We ran HSE06 ΔSCF on r²SCAN+rVV10 geometries on a C atom (bonded to O and 2 C) of intact adsorbed hexafluoroacetylacetone (enol) on fluorine-terminated m-HfO2(001) with a bridging F density of 7.6 nm⁻² (coverage 0.95 per nm²) (remark: its lab check passed, but had no case like this; one of several forms of this termination; the surface is metastable, as it has a lower form; at best metastable, as a reacted form is lower) and found that its core-level C 1s binding energy (from the vacuum level of the adsorbate-free surface, calibrated to one measured line) is 292.48 eV. When a C atom (in a molecule with no bond to the surface; bonded to 2 O and C) of intact adsorbed acetic acid on α-quartz SiO2(0001) with 9.7 geminal silanols per nm² (coverage 0.70 per nm²) is calculated with r²SCAN ΔSCF on r²SCAN+rVV10 geometries (remark: not checked against measurements), the initial-state part of the C 1s shift (relative to C bonded to 2 O and C in gaseous AcOH) is 1.41 eV. We ran PBEsol ΔSCF on r²SCAN geometries on an Al atom (bonded to 4 O at 1.78 to 1.90 Å and 1 N at 1.95 Å; 2.4 Å into the amorphous Al2O3 from the electrode's outer plane) in a stack of TaN(001)/a-Al2O3/TaN(001) stack (remark: atoms' shifts narrowly missed their lab check; one small model of the interface; the stack has a lower, rebuilt form; the shift's zero is unsure by a few tenths of an eV; the frozen core made Al's shifts 12% off in test molecules) and found that its core-level Al 2p binding-energy shift (relative to the mean line 3 to 5.5 Å from the metal in the amorphous Al2O3) is -0.17 eV, its initial-state part of the Al 2p shift (relative to the mean line 3 to 5.5 Å from the metal in the amorphous Al2O3) is 0.11 eV and its final-state (screening) part of the Al 2p shift (relative to the mean line 3 to 5.5 Å from the metal in the amorphous Al2O3) is -0.28 eV. We ran HSE on a P–B defect pair (P(Ge)–B(Ge)) in Ge (at the measured lattice, charge 0, C3v symmetry, local vibrational mode: the 3rd highest of 4, 2-fold degenerate) and found that its harmonic wavenumber (64-site cell, one k-point) is 339 cm-1. We ran PBEsol ΔSCF on r²SCAN+rVV10 geometries on a surface Ga atom (bonded to 3 N, and to Cl of the adsorbate; level with the adsorbate-free surface's top heavy atom) beside reacted AlCl3 (split into AlCl2 (on Ga and N) and Cl (on Ga)) on bare (10-10) face of GaN (coverage 1.01 per nm²) (remark: its lab check passed, but had no case like this; other products may be lower) and found that its core-level Ga 2p3/2 binding-energy shift (relative to the substrate's own line) is 0.52 eV. We ran RPBE//rev-vdW-DF2 on the reaction CHCCCHO* + O* → CHCCCO* + OH* on the Ir(100) surface (remark: not checked against measurements) and found that its reaction energy (each species adsorbed separately) is -0.48 eV. When gaseous Co(MeCp)(chd)⁻ (doublet, anion of: (1,3-cyclohexadiene)(methylcyclopentadienyl)cobalt) is calculated with ωB97X-D3(BJ), the zero-point energy is 6.334 eV. When an ordered monolayer of the carboxylic acid C12H24O3 (R-COOH → RCOO* + H*, R = 11-hydroxyundecyl, H* on a surface anion) on bare (101) surface of anatase TiO2 (3.45 molecules per nm², 2 per cell) is calculated with rev-vdW-DF2 (remark: this kind of calculation missed its lab check; such changes were mostly too negative), the change in work function on coating (the step in the vacuum level, with no band bending) is -2.17 eV. When Ir_Ta substitutional defect in amorphous TaN (mean over sites) is calculated with r²SCAN (remark: not checked against measurements; a learned potential made the glass; only 1 site gave a value; sites were chosen for an easy hop of the host's atom), the activation energy of the vacancy hop relative to Ta's own (barrier difference less binding) is -0.59 eV. We ran HSE06 ΔSCF on r²SCAN+rVV10 geometries on a surface Al atom (bonded to 5 O, and to N of the adsorbate; 1.6 Å below the adsorbate-free surface's top heavy atom) beside intact adsorbed pyridine on hydroxylated (1-102) surface of α-Al2O3 with OH coverages of 4.1 nm⁻² (terminal) and 4.1 nm⁻² (bridging) (coverage 0.82 per nm²) (remark: its calibration, in a metal, may not carry over) and found that its core-level Al 2p3/2 binding energy (from the vacuum level of the adsorbate-free surface, calibrated to one measured line) is 79.03 eV. When Hf on Pt's site in free-standing monolayer 1T-PtSe2 is calculated with dielectric-dependent range-separated hybrid r²SCAN (remark: a charge is only barely stable), the most stable charge with Fermi level in mid gap is 0.00 e, the highest stable charge is 1 e and the lowest stable charge is -1 e. We ran DD-PBE0 on HSE06 geometries on Mn on Ga's site in zinc-blende GaP in F-43m (charge 0, spin 2, about C3v symmetry, nucleus: Ga with 4 P at 2.33 to 2.36 Å, 3.9 Å from the atom with the most spin, mean of 6 alike) (remark: the isotropic part lacks core polarization) and found that its isotropic ⁶⁹Ga hyperfine coupling a is 18.4 MHz and its axial ⁶⁹Ga hyperfine coupling b (A∥ = a + 2b) is 0.96 MHz. We ran r²SCAN+rVV10 on the band of the Si-H stretch of SiH3 bonded to O (the 3rd highest in wavenumber of 3 such; one mode per cell) at the reacting site before the step O-SiH3* + H2O → O-SiH2(OH)* + H2 (earlier: SiH3(NiPr2) binds at O-H and loses NiPr2 as HNiPr2) on a-InGaZnO4 surface at a coverage of 6.9 OH/nm² (1.2 nm² cell) (remark: one small patch, and a learned potential made the glass) and found that its mean length of the stretching bonds is 1.499 Å and its Cartesian force constant between the bond's two atoms (along the bond) is 14.6 eV/Å². When neutral Si–Ge bond hydrolysis in Si(GeH3)(OH)2–GeH3 (SiGe cluster model) in water (no further explicit waters, etchant at 1 mol/L, direct path with no adduct) is calculated with DLPNO-CCSD(T)/CBS//B3LYP-D4 plus ωB97M-V/SMD solvation (remark: this method missed its lab check), the Gibbs energy of the reactant complex relative to the separated reactants (25 °C) is 6.7 kJ/mol, the Gibbs energy of the transition state relative to the separated reactants (Si-O forms, Si-Ge breaks and H transfer, 25 °C) is 134.0 kJ/mol and the Gibbs energy of the product complex relative to the separated reactants (25 °C) is -82.9 kJ/mol. When an O atom (bonded to 2 In and 2 Zn; 2.93 Å from the defect) at an O vacancy (charge 0; the missing O was bonded to 2 In and 2 Zn; nearest metals In at 1.7 Å, Zn at 1.9 Å, Zn at 2.1 Å, In at 2.9 Å and Zn at 3.2 Å) in amorphous ternary oxide containing indium and zinc in a mole ratio of 1 to 5 is calculated with r²SCAN (remark: such values missed their lab check; a learned potential made the glass; it may ionize in a larger cell), the quadrupole coupling C_Q of ¹⁷O is -2.66 MHz and the field-gradient asymmetry η is 0.85. When B on N's site next to a vacancy of N in h-BN in P63/mmc (at the measured lattice, charge +1) is calculated with r²SCAN (remark: such values missed their lab check), the initial-state N 1s binding-energy shift from the perfect crystal (one atom 3.6 Å from the defect's centre) is 1.29 eV and the initial-state N 1s binding-energy shift from the perfect crystal (one atom 3.8 Å from the defect's centre) is 0.62 eV. We ran r²SCAN-D4/SMD//B3LYP-D4 on oxidation of the Si-H bond of Si(SiH3)2(OH)-H by H2O2 in HCl-containing aqueous solution, Si(SiH3)2(OH)-H modelling Si (3 further explicit waters, etchant at 1 mol/L, its parts already together, multistep oxidation) (remark: this method missed its lab check) and found that its Gibbs energy barrier at 25 °C (largest rise from the reactants or any minimum reached first) is 69.8 kJ/mol and its log10 of the Eyring rate per bond in s⁻¹ (25 °C, 1 mol/L of preassociated etchant) is 0.6. When an O atom (bonded to 2 In and 1 Ga; 2.52 Å from the defect) at an O vacancy holding two H (charge +2; as one H on metal and a hydroxyl; the missing O was bonded to 3 In and 1 Ga; nearest metals In at 2.0 Å, In at 2.2 Å, Ga at 2.4 Å, In at 2.8 Å and In at 3.8 Å) in amorphous ternary oxide containing indium and gallium in a mole ratio of 1 to 1 is calculated with HSE06 on r²SCAN geometries (remark: such values missed their lab check; a learned potential made the glass), the quadrupole coupling C_Q of ¹⁷O is 3.73 MHz. When tetragonal (P42/nmc) ZrO2 co-doped with 3.12 at.% Ge and 3.12 at.% Ce (cation basis) (stress-free, one quasi-random Zr30GeCeO64 cell) is calculated with DFT-LDA (remark: not checked against measurements), the shortest edge of the pseudocubic cell is 5.047 Å, the middle edge of the pseudocubic cell is 5.047 Å and the longest edge of the pseudocubic cell is 5.086 Å. We ran r²SCAN on an O atom (bonded to 3 Ga and 1 Zn; 3.22 Å from the defect) at an O vacancy (charge +2; the missing O was bonded to 1 In, 2 Ga and 1 Zn; nearest metals Ga at 1.9 Å, Zn at 2.2 Å, In at 2.3 Å, Ga at 2.4 Å and Ga at 3.5 Å) in amorphous In-Ga-Zn oxide (In:Ga:Zn = 1:4:1) (remark: not checked against measurements; a learned potential made the glass; includes a lasting rearrangement of the glass; without the cell's charged background, about 0.2 eV higher per unit of positive charge; with the core hole its sign may differ) and found that its initial-state O 1s binding-energy shift (relative to its element's mean in the defect-free film) is 0.04 eV and its initial-state O 1s binding-energy shift (relative to the same atom without the defect) is 0.19 eV. We ran r²SCAN molecular dynamics on the recoil ejection of AlO from the surface of initially bare Al(111), then modified (added O: 21.8 per nm²) (kick along the outward normal to the group AlO as a whole with ligands that it shared with its neighbours, which has 4 Al-Al, 3 Al-O and 2 O-Al bonds to the surface and whose Al lies 0.66 Å below the highest atom, 0.83 nm² cell at 0 K, one trajectory after a recoil of 15.28 eV) and found that its magnetic moment within the AlO's atomic spheres (at 6.63 fs) is 0.00 μB, its magnetic moment within the AlO's atomic spheres (at 13.69 fs) is 0.00 μB, its magnetic moment within the AlO's atomic spheres (at 20.09 fs) is 0.00 μB, its magnetic moment within the AlO's atomic spheres (at 28.7 fs) is 0.05 μB, its magnetic moment within the AlO's atomic spheres (at 39.49 fs) is 0.17 μB and its magnetic moment within the AlO's atomic spheres (at 50.92 fs) is 0.32 μB. We ran rev-vdW-DF2//r²SCAN+rVV10 on the reaction SnH3* + F* + H2(g) → SnH4* + HF(g) at a top Sn atom (originally bonded to 6 F) on SnF4(001) slab (1.65 nm² cell) (remark: not checked against measurements; a state may be metastable) and found that its reaction energy of the ligand's uptake is 0.97 eV. We ran r²SCAN+rVV10 on monolayer α-In2Se3-type Al2Se2Te whose planes run Se, Al, Te, Al, Se from the bottom (uniform polarization reversal at fixed lattice, starting with the fourfold metal below and sixfold above, s is the path length over all atoms) (remark: not checked against measurements) and found that its height of the middle anion above the metals' mean at s = 2.19 Å is 0.06 Å and its height of the middle anion above the metals' mean at s = 2.51 Å is 0.00 Å. When the surface step Al(C2H5)3* → Al(C2H5)2* + C2H5* on aluminum/copper-terminated θ-CuAl2(101) is calculated with harmonic transition-state theory on r²SCAN+rVV10//rev-vdW-DF2 (remark: the same calculation in rev-vdW-DF2 missed its lab check on barriers; it probably has a faster way to split; no saddle, as the path falls straight to the products), the log10 of the forward rate constant in s⁻¹ (200 °C) is 11.2, the log10 of the forward rate constant in s⁻¹ (300 °C) is 11.4, the log10 of the forward rate constant in s⁻¹ (400 °C) is 11.4, the log10 of the backward rate constant in s⁻¹ (300 °C, per site at unit coverages) is 7.3 and the log10 of the reaction probability per collision from the gas (300 °C) is 0.0. We ran DD-r²SCAN on a H–Nb defect pair (H(i)–Nb(Zr)) in monoclinic ZrO2 (in its lowest form at each charge) (remark: not checked against measurements) and found that its relaxation volume (charge 0) is -3.0 Å³, its slope of the formation energy with tensile biaxial strain in the (001) plane (charge 0) is -11 meV/% and its slope of the formation energy with tensile strain under uniaxial stress along [100] (charge 0) is 12 meV/%. When Pd migration by the vacancy mechanism in OsAl in Pm-3m (on Os's site, paired with a vacancy of Os) is calculated with PBEsol on r²SCAN geometries (remark: not checked against measurements; an upper bound; activation energies built on it missed their lab check), the migration barrier (in all three dimensions) is 3.13 eV and the top of the highest hop in which the guest moves (above the lowest guest-vacancy pair) is 2.26 eV. When a random distribution of Mo on the Zr sublattice of zirconium nitride ZrN in Fm-3m, #225 (12.0 per 100 lattice sites, or 24% of the Zr sites) is calculated with GGA-PBEsol, the shortest distance from Mo to the nearest Mo is 2.74 Å, the shortest distance from Mo to the nearest Zr is 2.87 Å, the shortest distance from Mo to the nearest N is 2.09 Å, the shortest distance from Zr to the nearest Zr is 3.01 Å, the shortest distance from Zr to the nearest N is 2.13 Å and the shortest distance from N to the nearest N is 2.89 Å. When the reaction La* + 3 Cl* + 3 H(Me2amd)(g) → La vacancy + La(Me2amd)3(g) + 3 HCl(g) (Me2amd = N,N'-dimethylacetamidinate) at a top La atom (originally bonded to 8 Cl) on LaCl3(10-10) slab (1.96 nm² cell) is calculated with HSE06-D3(BJ)//r²SCAN+rVV10 (remark: r2SCAN+rVV10 missed its lab check on which materials etch), the overall reaction energy per atom removed is 6.67 eV. We ran rev-vdW-DF2 on cleavage of adsorbed cyclo[CH(SiH)CHCHCHCH] into adsorbed cyclopentadienyl and adsorbed SiH on the Si-terminated Mo5Si3(110) surface (remark: not checked against measurements) and found that its reaction energy (each species adsorbed separately) is 0.27 eV. When an O atom (bonded to 1 In and 3 Zn; 2.82 Å from the defect) at an O vacancy (charge 0; the missing O was bonded to 2 In and 2 Zn; nearest metals In at 1.5 Å, In at 2.0 Å, Zn at 2.5 Å, Zn at 2.9 Å and Zn at 3.0 Å) in amorphous ternary oxide containing indium and zinc in a mole ratio of 1 to 3 is calculated with r²SCAN (remark: such values missed their lab check; a learned potential made the glass; includes a lasting rearrangement of the glass; the sign means little, as η is near 1), the quadrupole coupling C_Q of ¹⁷O is -2.87 MHz and the field-gradient asymmetry η is 0.99. When the reaction HCl(g) → HCl(surface, split or whole) on HCl-covered Si(111):H (one H atop each top-layer Si atom, 2.6 adsorbed HCl per nm²) (1.15 nm² cell) is calculated with HSE06//r²SCAN+rVV10 (remark: r2SCAN+rVV10 missed its lab check on metals; a rebuilt layer, which a real surface needn't reach), the mean reaction energy (from zero up to this coverage) is -0.45 eV and the mean reaction energy (from 1.7 per nm² up to this coverage) is -0.74 eV. We ran r²SCAN ΔSCF on r²SCAN+rVV10 geometries on an O atom (in Cl4MoO; bonded to Mo, and to Ta of the surface) of reacted MoOCl4 (split into Cl4Mo (on N and Ta) and O (on Ta)) on clean (100) facet of the cubic polymorph of TaN (distorted structure) (coverage 0.65 per nm²) (remark: its lab check passed, but had no case like this; the thin slab distorts; the surface is metastable, as it has a lower form; the slab is probably too thin, so it may be 0.4 eV off; other products may be lower) and found that its core-level O 1s binding energy (from the Fermi level, calibrated to one measured line) is 530.26 eV.